Computed values

amorphous HfO2 surface with an OH density of 6.7 nm⁻², reaction C2H5S2* → C2H4S + S* + H* at a full inhibitor layer of 1,2-ethanedithiol (bound by ethanedithiol + OH* → C2H5S2* + H2O; 3.3 per nm²), 1.19 nm² cell / r2SCAN+rVV10 (remark: this method missed its lab check on layers' densities and losses; one patch of a glass that a learned potential made) / activation energy 2.26 eV / reaction energy before product desorption 1.03 eV / ΔEr (gaseous product desorbed) 1.77 eV / byproduct desorption energy, E_des 0.75 eV